Simulation summary

Sn3Pd2PtY3 in P31m, neutral antisite palladium on the yttrium sublattice, calculated in a cell of 27 atoms
functional: vdW-DF2
density of states within about 0.4 eV of the Fermi level: 0.507 states/eV per atom